According to HSE06, SrAuGa3 (space group I4mm) has a density of states within about 0.2 eV of the Fermi level of 0.312 states/eV per atom.

At the revTPSS level, BeZnPb2As4 (space group I-42m) shows a density of states within about 0.2 eV of the Fermi level of 0.072 states/eV per atom.

According to r2SCAN+SOC, Zn2SbTe (space group P-6m2) has a density of states within about 0.2 eV of the Fermi level of 0.345 states/eV per atom.

At the vdW-DF2 level, SrNi3Si2 (space group P6/mmm) shows a density of states within about 0.2 eV of the Fermi level of 0.677 states/eV per atom.

According to HSE06, MnAl (space group Pm-3m) (+1% biaxial strain in the (111) plane) has a density of states within about 0.2 eV of the Fermi level of 0.316 states/eV per atom, a spin polarisation near the Fermi level of -57.24 %, a largest spin moment on one atom of 3.924 μB, an energy relative to the unstrained cell of 2.524 meV/atom and a mean in-plane stress, positive in tension of 2.695 GPa. In the lab, unstrained MnAl (τ, P4/mmm) shows an ordered moment of 1.94 μB (for Mn).

At the HSE06 level, TiNb2Mo3 (space group Cmm2) shows a density of states within about 0.2 eV of the Fermi level of 0.779 states/eV per atom, a shear modulus (Hill average) of 57.64 GPa, a Young's modulus (Hill average) of 158.3 GPa, a Poisson's ratio (Hill average) of 0.373, a longitudinal speed of sound in a polycrystal of 5.669 km/s and a transverse speed of sound in a polycrystal of 2.553 km/s.

According to PBEsol, HfMoSi2C4 (space group P3m1) (-2% biaxial strain in the (0001) plane) (remark: doubtful: the average over energy may be far from the value at the Fermi level itself, and can even change the other way) has a density of states within about 0.2 eV of the Fermi level of 0.426 states/eV per atom.

According to HSE06, La3FeSn (space group P4mm) has a density of states within about 0.2 eV of the Fermi level of 0.400 states/eV per atom.

According to PBEsol, TiVGe4 (space group F222) has a density of states within about 0.2 eV of the Fermi level of 0.444 states/eV per atom, a shear modulus (Hill average) of 93.94 GPa, a Young's modulus (Hill average) of 228.5 GPa, a Drude plasma energy (mean over directions) of 3.697 eV, a resistivity times mean free path, ρλ (mean over directions) of 18.21 10⁻¹⁶ Ω m² and a Poisson's ratio (Hill average) of 0.216.

According to HSE06, Zr3VO (space group Pm-3m) has a density of states within about 0.2 eV of the Fermi level of 0.550 states/eV per atom, a shear modulus (Hill average) of 85.70 GPa, a Young's modulus (Hill average) of 217.5 GPa, an elastic constant C11 of 247.2 GPa, an elastic constant C12 of 111.6 GPa and an elastic constant C44 of 100.2 GPa.

At the LDA level, Y2Al (space group I4/mcm) shows a density of states within about 0.2 eV of the Fermi level of 1.636 states/eV per atom.

According to LDA, Y2InN (space group P63/mmc) has a density of states within about 0.2 eV of the Fermi level of 0.605 states/eV per atom.

According to optB88-vdW, Hf2TaSe3Te3 (space group P3m1) (-4.5% biaxial strain in the (0001) plane, other dimensions held) (remark: doubtful) has a density of states within about 0.2 eV of the Fermi level of 0.450 states/eV per atom.

According to PBEsol, hcp Cd (space group P6_3/mmc) (remark: doubtful: it relaxed to a cell whose proportions differ from the given one's by over 8%) has a density of states within about 0.2 eV of the Fermi level of 0.281 states/eV per atom, a mean Fermi velocity of 11.82 10⁵ m/s, a Drude plasma energy (mean over directions) of 8.103 eV, a Drude plasma energy (in the basal plane) of 7.565 eV, a Drude plasma energy (along c) of 9.085 eV and a resistivity times mean free path, ρλ (mean over directions) of 10.76 10⁻¹⁶ Ω m².

At the AM05 level, TiNb2CN2 (space group Amm2) shows a density of states within about 0.2 eV of the Fermi level of 0.698 states/eV per atom.

At the HSE06+D3(BJ) level, 1T-PtSe2 (space group P-3m1) (+1.5% uniaxial strain along [11-20]) (remark: doubtful: it relaxed to a cell whose proportions differ from the given one's by over 8%) shows a density of states within about 0.2 eV of the Fermi level of 0.179 states/eV per atom, a mean Fermi velocity of 3.972 10⁵ m/s, an energy relative to the unstrained cell of 2.106 meV/atom and a uniaxial stress, positive in tension of 2.352 GPa.

According to WC, half-Heusler CuMgBi (space group F-43m) (at 3 GPa) has a density of states within about 0.2 eV of the Fermi level of 0.183 states/eV per atom and a mean Fermi velocity of 7.852 10⁵ m/s.

At the PBEsol level, VMoN (space group Imma) (on the lattice of TiMoN) shows a density of states within about 0.2 eV of the Fermi level of 0.570 states/eV per atom, a Drude plasma energy (mean over directions) of 3.144 eV and a resistivity times mean free path, ρλ (mean over directions) of 16.19 10⁻¹⁶ Ω m².

According to vdW-DF-C09, VMo3Ru4 (space group P-6m2) has a density of states within about 0.2 eV of the Fermi level of 1.109 states/eV per atom, a spin polarisation near the Fermi level of -2.39 % and a largest spin moment on one atom of 0.543 μB.

According to r2SCAN+rVV10, VWS2Te2 (space group P3m1) has a density of states within about 0.2 eV of the Fermi level of 0.174 states/eV per atom, a spin polarisation near the Fermi level of 17.77 % and a largest spin moment on one atom of 1.022 μB.

According to r2SCAN+SOC, Mo2Pd5Ir (space group Amm2) (+1.12% shear strain between [100] and [001]) has a density of states within about 0.2 eV of the Fermi level of 0.725 states/eV per atom, an energy relative to the unstrained cell of 0.434 meV/atom and a shear stress of 0.843 GPa.

At the r2SCAN level, Au2RuBr6 (space group R-3) (on the lattice of Ag2RuBr6) shows a density of states within about 0.2 eV of the Fermi level of 0.721 states/eV per atom, a spin polarisation near the Fermi level of -56.80 % and a largest spin moment on one atom of 0.698 μB.

At the WC level, IrCu2Al3 (space group Cmmm) shows a density of states within about 0.2 eV of the Fermi level of 0.243 states/eV per atom.

At the mBEEF level, TaNi5 (space group Cmmm) (-0.75% biaxial strain in the (001) plane) shows a density of states within about 0.2 eV of the Fermi level of 0.827 states/eV per atom.

According to PBEsol+SOC, PtTe2 (space group P-3m1) (+1% uniaxial strain along [11-20], other dimensions held) has a density of states within about 0.2 eV of the Fermi level of 0.444 states/eV per atom and a mean Fermi velocity of 4.948 10⁵ m/s.

According to r2SCAN+D3(BJ)+SOC, SrMgAgSn2 (space group I-4m2) (+3% uniaxial strain along [001], other dimensions held) has a density of states within about 0.2 eV of the Fermi level of 0.213 states/eV per atom, an energy relative to the unstrained cell of 7.408 meV/atom and a uniaxial stress, positive in tension of 2.926 GPa.

According to WC, EuGe2-type BaSi2 (+1.5% biaxial strain in the (0001) plane, other dimensions held) has a density of states within about 0.2 eV of the Fermi level of 0.337 states/eV per atom and a mean Fermi velocity of 5.521 10⁵ m/s.

According to PBEsol, TiRuCuSn (space group I-4m2) (on the lattice of TiRuIrSn) has a density of states within about 0.2 eV of the Fermi level of 1.013 states/eV per atom, a mean Fermi velocity of 1.731 10⁵ m/s, a Drude plasma energy (mean over directions) of 2.638 eV, a Drude plasma energy (in the basal plane) of 2.830 eV, a Drude plasma energy (along c) of 2.205 eV and a resistivity times mean free path, ρλ (mean over directions) of 13.39 10⁻¹⁶ Ω m².

At the WC level, LaScAs (space group P4/nmm) shows a density of states within about 0.2 eV of the Fermi level of 1.303 states/eV per atom.

At the PBEsol level, TaAg2In (space group P2/m) shows a density of states within about 0.2 eV of the Fermi level of 0.534 states/eV per atom, a mean Fermi velocity of 4.269 10⁵ m/s, a shear modulus (Hill average) of 31.28 GPa, a Young's modulus (Hill average) of 86.81 GPa, a Drude plasma energy (mean over directions) of 4.543 eV and a resistivity times mean free path, ρλ (mean over directions) of 14.06 10⁻¹⁶ Ω m².

At the WC level, double perovskite Ba2ErBiO6 shows a density of states within about 0.2 eV of the Fermi level of 1.425 states/eV per atom, a spin polarisation near the Fermi level of -100 % and a largest spin moment on one atom of 2.855 μB.

At the PBEsol level, BaPtTe6 (space group P-1) (remark: doubtful: this method may have relaxed the cell to another structure than the given one) shows a density of states within about 0.2 eV of the Fermi level of 0.415 states/eV per atom.